{"formula": "Hf3ZrO8", "sg": "Amm2", "case": "neutral O vacancy (site 1 of 6), 24-atom cell, from the pure elements", "xc": "MACE-MPA-0 (machine-learned potential)", "formation energy [eV]": 5.74}
{"formula": "KZnLaH6", "sg": "P3m1, No. 156", "case": "neutral H vacancy defect (Vac(H)) (site 2 of 2), relative to the pure elements, supercell of 54 atoms", "xc": "PET-OMat-S+D3(BJ) (machine-learned potential)", "formation energy [eV]": 0.92}
{"formula": "HfZr3O8", "sg": "I-42m", "case": "neutral F interstitial, 24-atom cell, from the pure elements", "xc": "DFT-PBEsol", "remark": "doubtful: it includes the strain energy of another functional's geometry", "formation energy [eV]": 0.24}
{"formula": "CuAu-I ordered InGaAs2", "sg": "P-4m2, No. 115", "case": "neutral In on the Ga site (In(Ga)), relative to the pure elements, supercell of 32 atoms", "xc": "MACE-MPA-0+D3(BJ) (machine-learned potential)", "formation energy [eV]": 0.23}
{"formula": "WMoSe4", "sg": "P-6m2, No. 187", "case": "neutral W on the Mo site (W(Mo)), relative to the pure elements, supercell of 24 atoms", "xc": "vdW-DF-C09", "remark": "doubtful: it includes the strain energy of another functional's geometry", "formation energy [eV]": 0.47}
{"formula": "3C-SiC", "sg": "F-43m", "case": "neutral C interstitial, 54-atom cell, C-rich", "xc": "MACE-MPA-0 (machine-learned potential)", "formation energy [eV]": 4.86}
{"formula": "GeBi2Sb2Te7", "sg": "P-3m1, No. 164", "case": "neutral Bi on the Sb site (Bi(Sb)), relative to the pure elements, supercell of 36 atoms", "xc": "DFT-PBEsol", "remark": "doubtful: it includes the strain energy of another functional's geometry", "formation energy [eV]": -0.29}
{"formula": "SnSSe", "case": "neutral Sn vacancy defect (Vac(Sn)) (next to 2 S and 4 Se) in a sheet, relative to the pure elements, supercell of 27 atoms", "xc": "DFT-PBE", "remark": "doubtful: it includes the strain energy of another functional's geometry", "formation energy [eV]": 3.17}
{"formula": "SnSi7", "sg": "P-43m", "case": "neutral Sn-on-Si antisite (next to 4 Si), 32-atom cell, Si-rich", "xc": "PW91", "remark": "doubtful: it includes the strain energy of another functional's geometry", "formation energy [eV]": -0.15}
{"formula": "Mg3FeF8", "sg": "Cmmm, No. 65", "case": "neutral F vacancy defect (Vac(F)) (site 1 of 3), relative to the pure elements, supercell of 24 atoms", "xc": "DFT-PBE", "remark": "doubtful: it includes the strain energy of another functional's geometry", "formation energy [eV]": 5.83}
{"formula": "KInS2", "sg": "R-3m, No. 166", "case": "neutral interstitial O (O(i)), relative to the pure elements, supercell of 28 atoms", "xc": "SevenNet-l3i5 (machine-learned potential)", "formation energy [eV]": -0.73}
{"formula": "GeSiCSn", "sg": "P3m1, No. 156", "case": "neutral Sn on the Ge site (Sn(Ge)), relative to the pure elements, supercell of 36 atoms", "xc": "DFT-PBEsol", "formation energy [eV]": 0.95}
{"formula": "rhombohedral BaTiO3", "case": "neutral Ti vacancy defect (Vac(Ti)), 35-atom supercell at -1.6% equibiaxial strain parallel to (0001), pure elements as reservoirs", "xc": "PET-OMat-S+D3(BJ) (machine-learned potential)", "formation energy [eV]": 14.00}
{"formula": "Hf4ZrN5", "sg": "I4/m, No. 87", "case": "neutral N vacancy defect (Vac(N)) (next to 5 Hf and 1 Zr), relative to the pure elements, supercell of 30 atoms", "xc": "PET-OMAD-S (machine-learned potential)", "formation energy [eV]": 3.32}
{"formula": "AuAg3", "sg": "Cmmm, No. 65", "case": "neutral interstitial N (N(i)), supercell size: 32 atoms, chemical potential limit: Au-rich", "xc": "SevenNet-l3i5 (machine-learned potential)", "formation energy [eV]": 3.39}
{"formula": "HfMoN2", "sg": "P3", "case": "neutral Mo-on-Hf antisite (6-fold site), 36-atom cell, from the pure elements", "xc": "DFT-PBEsol", "formation energy [eV]": 3.48}